Q: What does EAM (force field) give for hexagonal CoNi₅ (space group #187)?
A: The atomic volume is 11.0 Å^3/atom.